α-In2Se3-type monolayer Ga2S2Se (S-Ga-S-Ga-Se, bottom to top), the polar form is the one with its fourfold metal below, uniform polarization reversal at fixed lattice, at the transition state / r²SCAN+rVV10 (remark: not checked against measurements) / smallest Ga-S separation for Ga atoms having 6 neighbors: 2.25 angstrom / longest Ga–S bond length (6-fold coordinated Ga): 3.20 angstrom / Ga–S bond length for Ga in 4-fold coordination: 2.19 angstrom / smallest Ga-Se separation for Ga atoms having 4 neighbors: 2.41 angstrom / longest Ga–Se bond length (4-fold coordinated Ga): 2.44 angstrom